Simulation summary

Task: estimate the PBE result for NiAs-type CrSb (spin polarization neglected) (remark: doubtful: it includes the strain energy of another functional's geometry).
Answer: energy relative to the FM-initialized state 542.5 meV per Cr atom